First-principles data

1. gaseous InH(NiPr2), name: (diisopropylamido)hydridoindium: ωB97M-V//ωB97X-D3(BJ) (remark: not checked against measurements) adiabatic electron affinity 1.68 eV
2. V_O + 2 H near the a-HfO2/a-InGa3Zn2O8 interface, at a depth of 6.3 Å in amorphous InGa3Zn2O8 from interface 1: HSE06 hybrid DFT (remark: one site in one model; a nearby site is lower; a lower state of another sort isn't counted; a lower structure may be missing; the passivant doesn't stay bonded at the defect; the defect moves or rebonds away from this site; includes a wider rearrangement of the stack; not checked against measurements) EB (bound if positive) relative to 2 separate interstitial H atoms at 4.9 Å in a-InGa3Zn2O8, for EF = E_VBM(a-InGa3Zn2O8) -0.36 eV, E_bind (>0 if bound) with respect to 2 separate H_i at 4.9 Å inside a-InGa3Zn2O8, EF at the a-InGa3Zn2O8 mid-gap -0.36 eV
3. gas-phase reaction Al(dmap)(CH3)2 → Al(CH3N(CH3)CHCH(CH3)O)(CH3) + CH4, dmap: 1-dimethylamino-2-propoxide: optB88-vdW//PBE0-D3(BJ) (remark: the same calculation in ωB97M-V missed its lab check on main-group barriers) ΔH‡ at 298 K for one step 240.4 kJ/mol
4. gas-phase reaction AlCl2(NHiPr) → AlHCl2 + HN=CMe2: CCSD(T)//PBE0-D3(BJ) (remark: not checked against measurements) reaction enthalpy at 298 K 171.5 kJ/mol
5. gaseous Co(acac)2⁻, triplet, anion of: bis(acetylacetonato)cobalt: r²SCAN-D4//ωB97X-D3(BJ) (remark: the singlet is spin-contaminated, so the true gap may differ much; a ground state's spin is unsure) E(singlet) − E(triplet) -0.01 eV
6. one Li atom on free-standing graphene with a single C vacancy under 2% biaxial tensile strain, where the atom settles on the sheet: r²SCAN+rVV10 (remark: this method missed its lab check) magnitude of z relative to the sheet midplane 1.43 angstrom
7. CH2CH2OH/Ni(111) adsorption system: rev-vdW-DF2 (remark: this method missed its lab check) formation energy w.r.t. CH4(g) + H2O(g) + H2(g) 1.68 eV
8. Re-Al compound Re2Al (I4/mmm, no. 139), point defect V_Al: RPBE + defect scattering theory (remark: not checked against measurements; may not be converged with the cell's size) direction-averaged residual resistivity per atomic percent in the dilute limit 14.0 μΩ cm per at.%
9. Pb (Fm-3m, no. 225), shear displacement of 1/2[1-10] across the (111) slip plane: LDA on r²SCAN geometries (remark: not checked against measurements) unstable stacking-fault energy, relaxed only along the normal 138 mJ/m²
10. Ta(CH3)(NH3)Cl2* dissociation into Ta(NH3)Cl2* + CH3* on the nitrogen-terminated (10-11) surface of ε-TaN: r²SCAN+rVV10//rev-vdW-DF2 (remark: the same calculation in rev-vdW-DF2 missed its lab check) activation barrier relative to the adsorbed reactant 0.45 eV
11. dissociation of adsorbed RuO4 into adsorbed RuO3 and O on NH-precovered Ru(0001) (5.9 NH per nm²), simulation cell of 1.02 nm² in the surface plane: harmonic transition-state theory on optB88-vdW//rev-vdW-DF2 (remark: the same calculation in rev-vdW-DF2 missed its lab check on clean surfaces' barriers; may be too fast, as any rise to the separated fragments isn't counted) log10 of the reactive sticking coefficient at 300 °C, neglecting site blocking by the layer 0.0
12. gaseous TeF5, name: tellurium pentafluoride: B2GP-PLYP-D3(BJ)//ωB97X-D3(BJ) (remark: not checked against measurements) IP_vert 11.89 eV, first adiabatic ionization energy 10.70 eV, vertical electron affinity EA_v 4.21 eV, vertical electron detachment energy of the anion 5.98 eV
13. the reaction CH3C(O)CHCHCHCH* + O* → CH3C(O)CHCCHCH* + OH* on Ir(111): optB88-vdW//rev-vdW-DF2 (remark: the same calculation in rev-vdW-DF2 missed its lab check) E_act vs. separately adsorbed reactants 1.40 eV
14. amorphous InGaZnO4 of low density (4.75 g/cm³), Zn atom (neighbours O at 1.89, 1.91, 2.04 and 2.12 Å; nearest metal Ga at 3.05 Å; 2.32 Å from the defect) at interstitial H (charge +1; as a hydroxyl; nearest metals Zn at 2.3 Å, Zn at 2.4 Å, In at 2.6 Å, Zn at 2.7 Å and Ga at 2.9 Å): HSE06 on r²SCAN geometries (remark: such values missed their lab check; a learned potential made the glass) nuclear quadrupole coupling constant C_Q of ⁶⁷Zn 29.7 MHz, quadrupolar asymmetry 0.49
15. Ti (P6_3/mmc, no. 194), (10-11) coherent twin boundary: r2SCAN meta-GGA (remark: not checked against measurements) fault energy per unit area 133 mJ/m²
16. fcc Rh(111) / 7 atomic planes of Ta-terminated rock-salt TaN(111) / fcc Cu(111) junction, layers given from bottom to top, coincidence supercell of 12:9:13 surface cells, strain ≤ 1.2%, close-packed directions rotated by 30° then 14° from one crystal to the next: r2SCAN meta-GGA (remark: this method missed its lab check; an idealized interface; a layer is distorted or partly rebuilt; it has moments that may be an artifact; a lower structure may exist) work of adhesion Wad between the bottom Rh layer and the TaN 5.90 J m⁻², interface work of adhesion, TaN/top Cu 4.01 J m⁻²